Calculated properties

Q: What does rev-vdW-DF2 give for the reaction Ru(C6H6)(chd)* + O* → Ru(cyclo[CH2CHCHCHCHCH])(C6H6)* + OH* on Ru(10-11) (chd: 1,3-cyclohexadiene) (remark: this method missed its lab check)?
A: The E<sub>a</sub> relative to separately adsorbed reactants is 2.22 eV.